Simulation summary

At the rSCAN level, AuPbSb (F$\bar{4}$3m) shows a DOS within ~0.2 eV of E$_{F}$ of 0.259 states/eV per atom and a Fermi-surface average of v$_{F}$ of 6.771 10⁵ m/s.
According to MS1, ordered Ti$_{0.5}$Hf$_{0.5}$Ir (P4/mmm) (using the ScHfIr$_{2}$ cell parameters) has a DOS within ~0.2 eV of E$_{F}$ of 0.825 states/eV per atom and a Fermi-surface average of v$_{F}$ of 2.942 10⁵ m/s.
According to HSE03, CaNi$_{2}$AgZn$_{2}$ (P$\bar{3}$m1) (using the CaAu$_{2}$AgZn$_{2}$ cell parameters) has a DOS within ~0.2 eV of E$_{F}$ of 0.410 states/eV per atom.
At the DFT (PBEsol) level, ScPt$_{2}$In (Fm$\bar{3}$m) shows a DOS within ~0.2 eV of E$_{F}$ of 0.448 states/eV per atom and a Fermi-surface average of v$_{F}$ of 7.412 10⁵ m/s.
At the DFT (LDA) level, SrCaRh$_{2}$Zn (Imm2) shows a DOS within ~0.2 eV of E$_{F}$ of 0.581 states/eV per atom.
At the optB88-vdW level, PdIn2 (I4/mcm) (remark: doubtful) shows a DOS within ~0.2 eV of E$_{F}$ of 0.383 states/eV per atom.
At the hybrid DFT (HSE06) level, Fe$_{5}$Ge (P$\bar{3}$m1) shows a DOS within ~0.2 eV of E$_{F}$ of 0.199 states/eV per atom, a spin polarization around the Fermi energy of 17.33 %, a Hill-averaged shear modulus G$_{H}$ of 65.71 GPa, a VRH-averaged elastic modulus E of 171.8 GPa, an elastic stiffness c11 of 275.8 GPa and an elastic stiffness c12 of 104.1 GPa.
At the DFT (r2SCAN) level, cobalt digermanide (Pnnm) shows a DOS within ~0.2 eV of E$_{F}$ of 0.420 states/eV per atom.